DFT results

Compound	Space group	System	Theory	Remark	Result
Ba2BiInSe5	Cmc21	neutral Bi vacancy, Bi-rich	r2SCAN+rVV10	-	unrelaxed formation energy 4.59 eV; change of net moment 1 μB
B6La	Pm-3m, #221	neutral V_La, lanthanum-rich environment	DFT-r2SCAN	-	unrelaxed formation energy 4.20 eV
RuSi3Y3	C2/m, #12	neutral V_Si, under Si-rich conditions, 4i site with fractional coordinates 0.39, 0, 0.93	DFT-r2SCAN	-	unrelaxed formation energy 2.73 eV; change of net moment 2.1 μB
BiLa3O3	C2/m, #12	neutral V_O, under O-rich conditions, 4i site with fractional coordinates 0.34, 0, 0.99	DFT-r2SCAN	-	unrelaxed formation energy 6.73 eV; change of net moment 0.0 μB
LaOSbZn	P4/nmm, #129	neutral V_O, oxygen-rich environment	DFT-r2SCAN	-	unrelaxed formation energy 6.54 eV; change of net moment 0.1 μB
FeB-type NiY	-	neutral V_Y, yttrium-rich environment	DFT-r2SCAN	ends as Ni on Y's site beside a vacancy of Ni	unrelaxed formation energy 3.42 eV; change of net moment 0.0 μB
CuLa3S7Sn	P63, #173	neutral V_S, 6c site (0.09, 0.57, 0.26), under S-rich conditions	DFT-r2SCAN	-	unrelaxed formation energy 2.48 eV; change of net moment 0.0 μB
LaPd2In	P63/mmc	neutral La vacancy, La-rich	DFT-r2SCAN	-	unrelaxed formation energy 4.07 eV; change of net moment 0.0 μB
FeMo3S4	P-1, #2	neutral V_Fe, iron-rich environment	DFT-r2SCAN	-	unrelaxed formation energy 0.36 eV
Hf4Al3	P6/mmm	neutral Hf vacancy, site 2e at 0 0 0.24, Hf-rich	DFT-r2SCAN	-	unrelaxed formation energy 3.43 eV
AuCaGa	Pnma, #62	neutral V_Ga, gallium-rich environment	DFT-r2SCAN	-	unrelaxed formation energy 1.49 eV
Pd3Te2	Cmcm, #63	neutral V_Pd, Wyckoff position 8f (0, 0.34, 0.57), in the Pd-rich limit	DFT-r2SCAN	-	unrelaxed formation energy 0.52 eV; change of net moment 0.0 μB